Simulation summary

gallium aluminum phosphide GaAl2P3 (P3m1, trigonal); LDA; a 3.834 Å; cell length c 9.383 Å
Zn3S2Se (P3m1, trigonal), Zn-site In (In_Zn) (site 6 of 6), 1/18 substitution; r²SCAN (remark: doubtful: the moment doesn't fit the electron count, so bands are partly filled on this k-mesh); total magnetic moment per cell 0.876 μ_B; largest local spin magnetic moment μ_spin 0.219 μ_B
HgMg3S2Se2 (P3m1, trigonal), (11-20) face, slab thickness = 8.3 Å; r²SCAN; γ_surf 0.45 J/m^2
rosiaite (PbSb2O6); r²SCAN; polycrystalline shear modulus in the Voigt-Reuss-Hill approximation 48.48 GPa; Young's modulus (Voigt–Reuss–Hill average) 126.4 GPa; elastic stiffness c11 241.7 GPa; elastic stiffness c12 118.3 GPa; elastic stiffness c13 62.13 GPa; elastic stiffness c33 108.3 GPa